Calculated properties

Within LDA + Landauer transport, Co substituting for Al at the Σ3 (112)[1-10] symmetric tilt grain boundary in L12 Al3Sc (1.22 solute atoms per nm²) (remark: the same calculation in r2SCAN missed its lab check on pure metals' clean boundaries; what a magnetic solute adds depends strongly on the functional; the functionals differ on the solute's moment; may not be converged; its magnetic state is unsure) is found to have a RA_↑ of 4.32 fΩ m² and a spin-down specific resistance of 4.32 fΩ m².
CHOH on Ru(10-15) with 1.2 DMBD nm⁻² preadsorbed (1.69 nm² cell, dmbd: 2,3-dimethylbutadiene) was studied in RPBE//rev-vdW-DF2 (remark: the same calculation in rev-vdW-DF2 missed its lab check on clean surfaces; the clean surface's cell may differ in width), where its coverage-induced change in adsorption energy from the clean surface (positive if weaker) equals -0.06 eV.
a bilayer of WSSe (Se-W-S from the bottom) on WSSe (S-W-Se from the bottom) in AbA BcB stacking (under a vertical pressure of 1 GPa, sites lettered from the bottom, anions in capitals) was studied in r2SCAN+rVV10 (remark: not checked against measurements), where its areal density of electrons transferred from the bottom to the top layer equals 1.43 ×10¹² cm⁻².
Within optB88-vdW//rev-vdW-DF2, the reaction TiCl4* → TiCl3* + Cl* on Al-terminated γ-TiAl(110) precovered with 6.6 C2H5 per nm² (slab area 1.37 × 10⁻¹⁴ cm² per cell) (remark: the same calculation in rev-vdW-DF2 missed its lab check on clean surfaces' barriers; the saddle has no imaginary mode on a rigid slab; the surface itself rearranges; the layer rearranges into a higher form than its reference, and a lower one may exist; may include a further rebuilding of the surface; it binds differently on the clean surface) is found to have a ΔE_a,app (covered − clean), with gas-phase reference states of 2.98 eV.
Within r2SCAN-D4/SMD//B3LYP-D4, the HF-induced splitting of the Si–N bond in a water-solvated silicon nitride cluster (Si(NH2)2(OH)-NHSiH3) (extra explicit waters: 2, etchant: 1 M, mechanism: associative) (remark: this method missed its lab check; in ωB97M-V/SMD it lies below a neighboring minimum, so is no barrier from that side) is found to have a Gibbs free energy of the second transition state (H transfer) relative to the separated reactants at 25 °C of -15.0 kJ/mol, a ΔG(separated reactants → H-transfer TS3) at 25 °C of -21.6 kJ/mol and a relative Gibbs energy of TS5 (H transfer, 25 °C, separated reactants = 0) of -35.4 kJ/mol.
Within r2SCAN+rVV10, a shorted MIM structure with ZrN(001) plates and a (001)-oriented Pca2_1 Hf0.5Zr0.5O2 insulator (8 cation planes, ordered alloy model, ZrN in the rock-salt structure strained to fit the film, abrupt interfaces with a single polar domain, P counted from cubic fluorite, plane numbering from the interface the polarization is directed away from) (remark: not checked against measurements) is found to have an average cation Bader charge in cation layer 1 of 2.61 e, an average cation Bader charge in cation layer 2 of 2.66 e, an average cation Bader charge in cation layer 3 of 2.67 e, an average cation Bader charge in cation layer 4 of 2.67 e, an average cation Bader charge in cation layer 5 of 2.67 e and an average cation Bader charge in cation layer 6 of 2.67 e.
Within DFT-HSE06, diffusion of interstitial Be in gallium(III) arsenide (path: the lowest for long-range travel, charge +2) (remark: the same calculation in r2SCAN missed its lab check) is found to have an activation volume for migration (positive when the barrier increases with pressure) of -0.8 Å3, a dE_m/dε for in-plane biaxial strain, (001) plane (ε > 0 in tension, min. over orientations) of -4 meV/%, a strain derivative of the migration barrier for biaxial strain in the (001) plane (tensile positive), maximum over orientations of 8 meV/%, a minimum strain derivative of the migration barrier over orientations, uniaxial stress along [110] (tensile strain positive) of -20 meV/% and a highest change in migration barrier per unit tensile strain over all orientations, uniaxial stress along [110] of 18 meV/%.
Within DFT-r2SCAN, amorphous W50Si20N30 (remark: not checked against measurements; a learned potential made the glass) is found to have a density of 13.04 g/cm³ and a rough bulk modulus of 250 GPa.
an O dangling bond (backed by one Si) with added H near the interface of amorphous SiO2 on monolayer MoS2 (1.1 Å into the amorphous SiO2 from interface 1) was studied in r2SCAN+rVV10 (remark: one site in one model; a lower structure may be missing; the same calculation in HSE06 missed its lab check), where its binding energy (positive if bound) relative to interstitial H 5.1 Å into the amorphous SiO2 (Fermi level at the VBM of monolayer MoS2) equals 2.88 eV, its binding energy (positive if bound) relative to interstitial H 5.1 Å into the amorphous SiO2 (Fermi level at mid-gap of monolayer MoS2) equals 2.88 eV and its binding energy (positive if bound) relative to interstitial H 5.1 Å into the amorphous SiO2 (Fermi level at the CBM of monolayer MoS2) equals 2.60 eV.
An O atom (of a hydroxyl; neighbours Zn at 2.00 Å (which has 5 O), In at 2.26 Å (6 O), In at 2.33 Å (6 O); H at 0.979 Å; 0.98 Å from the defect) at an O vacancy holding two H (charge +2; as one H on metal and a hydroxyl; the missing O was bonded to 3 In and 1 Ga; nearest metals Ga at 1.8 Å, In at 2.2 Å, In at 2.5 Å, In at 2.8 Å and In at 3.6 Å) in amorphous multicomponent oxide with In, Ga and Zn cations in a mole ratio of 10:1:1 was studied in DFT-r2SCAN (remark: such values missed their lab check; a learned potential made the glass; includes a lasting rearrangement of the glass), where its nuclear quadrupole coupling constant C_Q of ¹⁷O equals -6.46 MHz and its asymmetry parameter η of the electric field gradient tensor equals 0.07.
Within r2SCAN+rVV10, wurtzite Al0.67Sc0.33N with Si on 2.08% of the cation sites and C on 2.08% of the anion sites (zero stress, one Al31Sc16SiCN47 SQS supercell, coherent switching path through the planar layered-hexagonal structure) (remark: this method missed its lab check; real films switch at far lower fields) is found to have an E_c,int from the path's maximum slope, forward direction of 13.1 MV/cm and an intrinsic coercive field from the maximum slope of the switching path, backward of 13.6 MV/cm.
the reaction Ni(iPr-dad)2* → Ni(iPr-dad)* + iPr-dad* on Al/Ni-terminated NiAl(110) precovered with 21.9 Ni per nm² (1.64 nm² cell, iPr-dad: 1,4-diisopropyl-1,4-diazabutadiene) was studied in rev-vdW-DF2 (remark: the barrier may be far too high, as the path may not begin at the reactant's lowest pose; the program warned about an electronic state; DFT didn't follow the whole path), where its length of the breaking Ni-N bond in the transition state equals 2.67 Å, its TS imaginary mode frequency with a frozen slab (absolute value) equals 39 cm^-1, its Q_ads^TS (Bader, net) equals -0.21 e and its zero-point vibrational energy correction to the forward reaction barrier equals -0.02 eV.
Within optB86b-vdW on r2SCAN geometries, Rh in solid solution in divanadium nitride [P-31m] (chemical-potential range limited by precipitation of the pure elements or by vacancies forming spontaneously, without other compounds as competing phases) (remark: not checked against measurements) is found to have an activation energy for interstitial diffusion at equilibrium under V-rich conditions, referenced to the most stable site of 4.01 eV and an activation energy for interstitial diffusion at equilibrium under N-rich conditions, referenced to the most stable site of 5.65 eV.
Within collision-limit rate theory on ωB97M-V//ωB97X-D3(BJ), the vapor-phase ligand metathesis of HfH2(CH3O)2 with BH3 giving HfH3(CH3O) and BH2OCH3 (remark: not checked against measurements; no saddle was found, and the real rate may be far lower; the pair may be trapped as a complex) is found to have an upper bound on log10(reaction probability per collision) at 100 °C (high-pressure limit) of -7.1, an upper bound on log10(reaction probability per collision) at 200 °C (high-pressure limit) of -5.6, an upper bound on log10(reaction probability per collision) at 300 °C (high-pressure limit) of -4.7 and an upper bound on log10(reaction probability per collision) at 400 °C (high-pressure limit) of -4.0.
Within HISS, a Si dangling bond (backed by three O) with As in place of the Si near the interface of SiO2 on Si0.75Ge0.25(110) strained to Si (4.3 Å from interface 2 on the amorphous SiO2 side) (remark: one site in one model; shallow levels aren't counted) is found to have a stable charge state for E_F from E_V to E_C in Si0.75Ge0.25 of 0.00 e.
Within PBEsol ΔSCF on r2SCAN geometries, a defect pair of H in an interstitial position and the O vacancy in cubic scandium(III) oxide [Ia-3] (charge -1, atom: O with 4 Sc at 2.02 to 2.12 Å, 2.3 Å from the defect) (remark: such values missed their lab check) is found to have a ΔE_B(O 1s) relative to the perfect crystal of -0.38 eV.
An O vacancy (charge +2; 0.3 Å into the amorphous ZrO2 from the interface; nearest its centre are O at 1.5 Å, Zr at 2.0 Å and Si at 2.1 Å) in a stack of a-ZrO2-coated a-SiO2 was studied in PBEsol on HSE06 geometries (remark: atoms' shifts narrowly missed their lab check; one small model of the interface; includes a wider rearrangement of the stack; atoms move off their sites), where its defect-induced initial-state O 1s core-level shift for one atom 1.5 Å from the defect center equals 2.86 eV, its defect-induced initial-state Zr 3d core-level shift for one atom 2.0 Å from the defect center equals 1.04 eV, its defect-induced initial-state Si 2p core-level shift for one atom 2.1 Å from the defect center equals 1.59 eV, its defect-induced initial-state O 1s core-level shift for one atom 2.5 Å from the defect center equals 0.85 eV, its defect-induced initial-state O 1s core-level shift for one atom 2.6 Å from the defect center equals 0.92 eV and its defect-induced initial-state O 1s core-level shift for one atom 2.7 Å from the defect center equals 0.99 eV.
CCNH* → CCN* + H* on Pt(111) was studied in optB88-vdW//rev-vdW-DF2 (remark: the same calculation in rev-vdW-DF2 missed its lab check), where its activation energy from the adsorbed reactant equals 1.02 eV.
the thermal CpCo(CO)2 + O2 + NH3 three-pulse ALD cycle depositing Co on Co(0001) (doses: 10 Pa for 2 s then 100 Pa for 10 s then 100 Pa for 10 s, with 5 s purges) was studied in a mean-field microkinetic model on RPBE//rev-vdW-DF2 (worse than guessing on published processes) (remark: this model missed its lab check; the model has no sink for the precursor's carbon, so any that stays limits growth), where its minimum ALD-window substrate temperature (50–400 °C scanned) equals 350 °C.
An O atom (neighbours Zn at 1.89 Å (which has 4 O), In at 2.19 Å (6 O), In at 2.21 Å (5 O), In at 2.27 Å (5 O); 3.0 Å from the defect) at an O vacancy (charge 0; the missing O was bonded to 3 In and 1 Zn; nearest metals In at 2.0 Å, In at 2.1 Å, Zn at 2.5 Å, In at 2.7 Å and Zn at 2.9 Å) in amorphous multicomponent oxide with In, Ga and Zn cations in a mole ratio of 3:1:1 was studied in LAK on r2SCAN geometries (remark: such values missed their lab check; a learned potential made the glass; it may ionize in a larger cell; the sign means little, as η is near 1), where its nuclear quadrupole coupling constant C_Q of ¹⁷O equals 1.75 MHz and its asymmetry parameter η of the electric field gradient tensor equals 0.82.
Within DFT-r2SCAN, C on Ga's site with added H near the interface of Al2O3 on GaN(0001) (depth 3.3 Å in the GaN, Ga-polar (0001) face against Al2O3, interface 1) (remark: one site in one model; the passivant doesn't stay bonded at the defect; not checked against measurements) is found to have an E_b(H) at constant q = +2 (vs. free H atom, E_b > 0 means bound) of 4.32 eV, an E_b(H) at constant q = +1 (vs. free H atom, E_b > 0 means bound) of 2.72 eV and an E_bind(H) (isolated-atom reference, exothermic positive, E_F at midgap of GaN) of 3.11 eV.
A Cl atom (in Cl3Hf; bonded to Hf) of reacted HfCl4 (split into Cl3Hf (on Ga and O) and Cl (on Ga)) on bare (010) face of beta-Ga2O3 (adsorbate coverage of 0.73 per nm²) was studied in r2SCAN on r2SCAN+rVV10 geometries (remark: the surface is metastable, as it has a lower form; other products may be lower), where its Cl Bader charge (ground state) equals -0.63 e, its Bader atomic charge q(Cl) in the core-hole final state, hole charge counted equals 0.10 e and its increase in the adsorbate's Bader electron population with the core hole (an overestimate of the charge transfer) equals 0.29.
Within DD-r2SCAN, a defect pair of the N vacancy and Hf incorporated on the Al sublattice in aluminum nitride (net magnetization 1 μB (q = +1), 2 μB (q = 0)) is found to have a ΔQ (+1/0) of 1.51 amu^½ Å and a maximum displacement of any atom between the q = +1 and q = 0 geometries of 0.09 Å.
Within LC-ωPBE-D3(BJ)/SMD//B3LYP-D4, the breaking of the Si-N bond of Si(SiH3)2(NH2)-NHSiH3 by HF2⁻ in water (silicon-rich nitride cluster model) (3 extra explicit H2O, [etchant] = 1 M, associative alternative to the lowest pathway found) (remark: this method missed its lab check; ωB97M-V's Si-N barriers are far below those from measured etch rates) is found to have a free energy of activation ΔG_act (25 °C, max. rise from reactants or any prior minimum) of 60.3 kJ/mol.
The etch step (*N)3Si(NH2) + HF(g) → (*N)3SiF + NH3(g) (HF replacing NH2, with a neighbouring group of the surface as the proton's relay) on amorphous Si3N4 with 4.3 NH2 and 4.3 NH per nm² (at the Si that starts bonded to N at 1.73, N at 1.73, N at 1.79 and N at 1.79 Å, whose 1.73 Å bond breaks, 1.16 nm² cell) was studied in r2SCAN+rVV10 (remark: not checked against measurements; one patch of a glass that a learned potential made; one site of one small amorphous model; the surface is metastable, as it has a lower form), where its reactant adsorption energy (negative if bound) equals -1.01 eV.
Within HSE06 on r2SCAN geometries, a Zn atom (bonded to 3 O and 1 H; to 3 O without the defect; 2.08 Å from the defect) at an O vacancy holding two H (charge 0; as two H on metals; the missing O was bonded to 4 Zn; nearest metals Zn at 1.9 Å, Zn at 1.9 Å, Zn at 1.9 Å, Zn at 2.2 Å and Ga at 3.5 Å) in amorphous multicomponent oxide with In, Ga and Zn cations in a mole ratio of 5:1:6 (remark: such values missed their lab check; a learned potential made the glass) is found to have a C_Q(⁶⁷Zn) of 47.2 MHz.
Within PBEsol on r2SCAN geometries, an extra La atom in amorphous Ta39Al14N47 (relaxed from the largest voids, mean over sites) (remark: not checked against measurements; a learned potential made the glass) is found to have an insertion energy relative to bulk La of 0.05 eV.
A surface N atom (bonded to 5 Ti, and to Ga of the adsorbate; 0.1 Å below the adsorbate-free surface's top heavy atom) beside the adsorbed product of the step GaMe3 → GaMe2* + Me* on clean TiN(100) surface (adsorbate coverage of 0.86 per nm²) was studied in r2SCAN ΔSCF on r2SCAN+rVV10 geometries (remark: its lab check passed, but had no case like this; the program warned about the relaxation's electronic state; the product may have lower forms), where its BE(N 1s) relative to the Fermi edge with single-line experimental calibration equals 396.97 eV, its N 1s relative binding energy (substrate line set to zero) equals -0.24 eV, its N 1s BE shift from the substrate line (initial-state part only) equals -0.16 eV and its N 1s XPS shift due to final-state effects, measured from the substrate's own peak equals -0.08 eV.
Within DFT-r2SCAN, a defect pair of Zn incorporated on the Ga sublattice and Be incorporated on the Ga sublattice in gallium(III) nitride (net magnetization 1 μB (q = +1), 0 μB (q = 0)) (remark: one charge is never the lowest (negative U); from an extrapolated curve; such values missed their lab check) is found to have a reorganisation energy λ for q = +1, starting at the q = 0 equilibrium geometry of 0.85 eV and a Huang-Rhys parameter for charge state +1, from the relaxed geometry of charge state 0 of 16.
the gas-phase insertion Ru(CH3)Cp(CO)2 + SiCl2 → Ru(SiCl2CH3)Cp(CO)2 was studied in PBE0-D3(BJ) on a saddle from the learned potential OrbMol-v2 (remark: not checked against measurements; DFT didn't confirm this saddle), where its saddle-point electronic energy on the singlet PES relative to the reactant asymptote equals 63.4 kJ/mol.
*Al(C2H5)Cl → *Al(C2H5) + *Cl on Ni2Al3(10-11) (Al-terminated) was studied in r2SCAN+rVV10//rev-vdW-DF2 (remark: this method puts whole depositions too far uphill), where its Δ_rE for separately adsorbed species equals -0.48 eV.
Within DFT-r2SCAN, an O atom (bonded to 2 In and 2 Zn; 3.18 Å from the defect) at interstitial H (charge -1; as a hydroxyl; nearest metals Zn at 2.3 Å, Zn at 2.4 Å, Zn at 2.5 Å, Zn at 2.5 Å and Zn at 2.5 Å) in amorphous indium zinc oxide with an atomic In:Zn ratio of 1:3 (remark: such values missed their lab check; a learned potential made the glass; it may ionize in a larger cell; metals trap two of the electrons, and in HSE06 such forms are almost never as stable as charge +1) is found to have a nuclear quadrupole coupling constant C_Q of ¹⁷O of 1.99 MHz and an asymmetry parameter η of the electric field gradient tensor of 0.83.